DFT results

r2SCAN+SOC run on In4K (I4/mmm) finished: DOS near E_F (about ±0.2 eV) = 0.259 states/eV per atom